β-Si3N4(0001) with NH2 at 6.0 × 10¹⁴ cm⁻² and NH at 6.0 × 10¹⁴ cm⁻², reaction N-SiH2(NEt2)* + NH2 → N-SiH2(NEtCHMe)* + NH3 (hydrogen abstraction by a radical; following N-H* + SiH2(NEt2)2 → N-SiH2(NEt2)* + HNEt2; the grafted Si is bonded to one NH of the surface), 1.50 nm² supercell | HSE06-D3(BJ)//r2SCAN+rVV10 (remark: not checked against measurements) | activation energy E_a measured from the adsorbed state 0.05 eV | transition-state energy relative to the separated reactants -0.02 eV | reverse activation barrier E_a,r with respect to the adsorbed products 0.95 eV | overall kinetic barrier (largest E_later − E_earlier over all pairs of states, counting desorption) 0.16 eV
As dangling bond (backed by one As, one Ga and one In) with added Cl near the interface of Al2O3 on As-terminated In0.5Ga0.5As(001), bottom As-terminated (001) In0.5Ga0.5As/Al2O3 interface #2, site 1.3 Å into In0.5Ga0.5As | TASK (remark: one site in one model; one charge is only metastable; a lower structure may be missing; the passivant also bonds to other atoms; a nearby site is lower; a lower state of another sort isn't counted; the carrier is trapped on other atoms nearby; the same calculation in HSE06 missed its lab check) | E_t − E_v (+1/0), In0.5Ga0.5As -0.10 eV
GaN(10-10) surface with every topmost Ga capped by one OH and every topmost N by one H, N atom (in C8H25HfN4; bonded to H, 2 C and Hf) of reacted Hf(NMe2)4 (split into C6H18HfN3 (on O) and C2H7N (with H from the slab, with no bond to the surface)), surface concentration Γ = 1.01 nm⁻² | HSE06 ΔSCF on r2SCAN+rVV10 geometries (remark: its lab check passed, but had no case like this; other products may be lower) | N 1s core-level binding energy (CLBE, from the surface's pre-adsorption vacuum level, aligned to one measured peak) 404.56 eV | N 1s CLS relative to the substrate component 2.24 eV
Ge vacancy near the SiO2/Si0.75Ge0.25(110) interface (Si0.75Ge0.25 strained to Si), interface 1, 6.8 Å on the Si0.75Ge0.25 side, 1 Ge + 3 Si coordination at the site, E_F = E_V of Si0.75Ge0.25, vs. Ge | DFT-HSE06 (remark: one site in one model; a nearby site is lower; a lower state of another sort isn't counted; not checked against measurements) | formation energy, charge state 0 3.68 eV | formation energy, charge state -1 4.18 eV
Si–H bond scission by F⁻(aq) in the silicon model cluster Si(SiH3)3–H, no explicit water beyond the model, etchant concentration 1 mol·L⁻¹, associative mechanism | r2SCAN-D4/SMD//B3LYP-D4 (remark: this method missed its lab check; with so few waters the separated reactants lie too high, so the etchant seems too reactive) | reactant-complex free energy at 25 °C, referenced to the free reactants -5.1 kJ mol⁻¹ | ΔG of the adduct intermediate with respect to the separate reactants at 25 °C -30.1 kJ mol⁻¹ | relative Gibbs energy of the post-reaction complex (25 °C, separated reactants as zero) 68.9 kJ mol⁻¹
a P vacancy with added H near the interface of pseudomorphic In0.5Ga0.5As on InP(001), 2.3 Å into the InP from interface 1 | DFT-r2SCAN (remark: one site in one model; shallow levels aren't counted) | most stable defect charge state with the Fermi energy at the valence-band maximum of In0.5Ga0.5As 2 e | most stable defect charge when the Fermi energy is at the bottom of the In0.5Ga0.5As conduction band 0.00 e
low quartz (SiO2), Hf dopant on a Si site next to an interstitial Na atom (Hf_Si–Na_i), charge 0, spin 1/2, about C1 symmetry, nucleus: Na with 6 O at 2.12 to 2.47 Å, part of the defect, 3.2 Å from the atom with the most spin | r2SCAN on HSE06 geometries (remark: this charge is never the stable one; the isotropic part lacks core polarization) | ²³Na isotropic hyperfine coupling constant 18.0 MHz | ²³Na axial hyperfine parameter b (with A∥ = a + 2b) 0.49 MHz
OH⁻-induced rupture of the Si–Si bond in the model silicon cluster SiH3-SiH3 in water, associative pathway, 6 additional explicit waters, etchant concentration 1 mol/L | ωB97M-V/SMD//B3LYP-D4 (remark: this method missed its lab check) | reactant-complex free energy at 25 °C, referenced to the free reactants 26.5 kJ mol⁻¹ | ΔG_TS1 referenced to the separate reactants (Si–O bond making and H transfer, T = 25 °C) 48.1 kJ mol⁻¹ | free energy of intermediate 1 (adduct) at 25 °C with respect to the separated reactants 40.3 kJ mol⁻¹ | Gibbs free energy of TS2 (Si–Si bond cleavage) relative to the separated reactants at 25 °C 41.3 kJ mol⁻¹ | ΔG(IM2) relative to isolated reactants (bond cleaved, new group on central atom, T = 25 °C) 24.8 kJ mol⁻¹ | relative Gibbs energy of the third transition state (hydrogen transfer, 25 °C, separated reactants = 0) 26.1 kJ mol⁻¹
substitutional N_O defect at the (010) 180° domain wall of Pca2_1 Hf0.5Zr0.5O2, with the tetragonal pattern kept and the polar layers in register, cations ordered in planes that alternate along c, at -1% biaxial strain across the polar axis, charge -1, defect at (0.25, 0.75, 0.25) of the non-polar parent's cell, 3-fold O site, one defect per 53 Å² of wall, wall moving with oxygen staying in its cation tetrahedron | r2SCAN on r2SCAN+rVV10 geometries (remark: not checked against measurements; the wall slides freely from some places; uncorrected for its images' field, which can attract the wall) | E_a for domain-wall motion past the defect (overall, easy direction) 0.415 eV | overall migration barrier of the domain wall past the defect in the harder direction 0.450 eV
4H-SiC (#186), Ga dopant on a Si site next to an O dopant on a C site (GaSi–OC), 4H polytype, charge 0, spin 1/2, on the hexagonal site of Si and the quasi-cubic site of C, about C1 symmetry, nucleus: C with 4 Si at 1.88 to 1.89 Å, 4.58 Å from the atom with the most spin | PBEsol on HSE06 geometries | ¹³C isotropic hyperfine parameter a_iso 30.4 MHz | axial component b of the carbon-13 hyperfine tensor (A∥ = a + 2b) 1.16 MHz | spin-up minus spin-down electron count in the atom's Voronoi cell 0.017 electrons
amorphous InGaO_x (In/Ga = 1/2), H atom (neighbours Ga at 1.63 Å (which has 3 O), In at 1.87 Å (4 O); nearest O at 2.48 and 2.66 Å) at interstitial H (charge -1; as H on metal; nearest metals Ga at 1.6 Å, In at 1.9 Å, Ga at 2.9 Å, Ga at 3.3 Å and In at 3.6 Å) | DFT-r2SCAN (remark: such values missed their lab check, which had only other elements; a learned potential made the glass; usually not the lowest form at this charge) | ²H quadrupolar coupling constant (C_Q) 0.075 MHz | quadrupolar asymmetry parameter η_Q 0.39
bare tetragonal SrTiO3(001), SrO-ended, ordered monolayer of the phosphonic acid C12H27O3P (R-PO(OH)2 → RPO3H* + H*, R = dodecyl, H* on a surface anion), 4.95 molecules/nm², 3 per cell | optB88-vdW on rev-vdW-DF2 geometries (remark: this kind of calculation missed its lab check; such changes were mostly too negative) | surface-dipole contribution to the work function change on coating (vacuum-level step, no band bending) 1.75 eV
H2O2-mediated Sc-N cleavage of cluster ScCl2(H2O)-NHSc(OH)2(H2O) (modelling ScN) in aqueous solution, O-O bond kept, pathway with the entering group first bound to the metal, at 1 M etchant with 3 more explicit waters | LC-ωPBE-D3(BJ)/SMD//B3LYP-D4 (remark: this method missed its lab check; in ωB97M-V/SMD it lies below a neighboring minimum, so is no barrier from that side; includes the metal's uptake of water; the metal may hold too few waters; forms with a further bridge, which can be much lower, were left out) | Gibbs free energy change from the isolated reactants to the second transition state (hydrogen transfer) at 25 °C -98.7 kJ mol⁻¹
gas-phase ion-pair formation e⁻ + Si(NMe2)3(OMe) → Si(NMe2)2(OMe)⁻ + NMe2⁺ (rearranged) + e⁻ | PBE0-D3(BJ)//ωB97X-D3(BJ) (remark: not checked against measurements) | minimum energy thermochemically required for the reaction at 0 K 8.98 eV
Ni(PF3)4 adsorbed on Ni/Si-terminated NiSi(111) precovered with 7.8 Ni per nm², 1.54 nm² cell | rev-vdW-DF2 (remark: an adsorbed state may be short-lived) | shortest bond between an Ni atom of the adsorbate and an Ni atom of the surface 2.63 Å | shortest P–Ni bond length between adsorbate and surface 2.13 Å | maximum Ni-P bond length within the adsorbate 2.46 Å | maximum F-P bond length within the adsorbate 1.63 Å
ceria (CeO2), Li dopant on a Ce site (LiCe) | DD-RSH-CAM (remark: a further charge may be stable) | maximum stable charge state 1 e | minimum stable charge state -3 e